At the DFT-r2SCAN level, intermetallic La2Ni2Ga3Sn [Cmmm, no. 65] shows a mean Bader charge on lanthanum atoms of 1.49 e, a mean Bader charge on nickel atoms of -0.62 e, a mean Bader charge on gallium atoms of -0.50 e and a mean Bader charge on tin atoms of -0.23 e. According to r²SCAN+rVV10, the rubidium thallium silver bromide RbTl2AgBr4 [Cmcm, no. 63] has a mean Bader charge on rubidium atoms of 0.85 e, a mean Bader charge on thallium atoms of 0.67 e, a mean Bader charge on silver atoms of 0.45 e and a mean Bader charge on bromine atoms of -0.66 e. According to r²SCAN+U, the rubidium lutetium nickel oxide RbLuNiO3 [Cmcm, no. 63] has a mean Bader charge on rubidium atoms of 0.85 e, a mean Bader charge on lutetium atoms of 2.15 e, a mean Bader charge on nickel atoms of 1.11 e and a mean Bader charge on oxygen atoms of -1.37 e. At the DFT-r2SCAN level, intermetallic Ag3Cd4 [Immm, no. 71] shows a mean Bader charge on silver atoms of -0.24 e and a mean Bader charge on cadmium atoms of 0.18 e. At the r²SCAN+rVV10 level, MgBr2·H2O [Pnma, no. 62] shows a mean Bader charge on magnesium atoms of 1.73 e, a mean Bader charge on oxygen atoms of -1.31 e, a mean Bader charge on hydrogen atoms of 0.62 e and a mean Bader charge on bromine atoms of -0.83 e. According to r²SCAN+rVV10, Fr2CdBr2Cl2 [I4/mmm, no. 139] has a mean Bader charge on francium atoms of 0.86 e, a mean Bader charge on cadmium atoms of 1.17 e, a mean Bader charge on bromine atoms of -0.72 e and a mean Bader charge on chlorine atoms of -0.73 e. According to DFT-r2SCAN, the calcium manganese nitride CaMnN3 [Cmcm, no. 63] has a mean Bader charge on calcium atoms of 1.56 e, a mean Bader charge on manganese atoms of 1.34 e and a mean Bader charge on nitrogen atoms of -0.97 e. According to DFT-r2SCAN, TiTa2Rh5 [Pbam] has a mean Bader charge on titanium atoms of 1.53 e, a mean Bader charge on tantalum atoms of 1.49 e and a mean Bader charge on rhodium atoms of -0.90 e. According to DFT-r2SCAN, the lanthanum rhodium aluminum silicide La2Rh4AlSi3 [P-4m2, no. 115] has a mean Bader charge on lanthanum atoms of 1.57 e, a mean Bader charge on rhodium atoms of -1.39 e, a mean Bader charge on aluminum atoms of 1.70 e and a mean Bader charge on silicon atoms of 0.24 e. According to DFT-r2SCAN, intermetallic Ca2Au7Ga2 [C2/m, no. 12] has a mean Bader charge on calcium atoms of 1.48 e, a mean Bader charge on gold atoms of -0.58 e and a mean Bader charge on gallium atoms of 0.56 e. According to r²SCAN+rVV10, Cs2LiCmAt6 [Fm-3m] has a mean Bader charge on cesium atoms of 0.84 e, a mean Bader charge on lithium atoms of 0.90 e, an average Bader charge of Cm of 1.68 e and a mean Bader charge on astatine atoms of -0.71 e. At the DFT-r2SCAN level, MoCo5Ga4 [P4/mmm] shows a mean Bader charge on molybdenum atoms of 0.45 e, a mean Bader charge on cobalt atoms of -0.32 e and a mean Bader charge on gallium atoms of 0.29 e.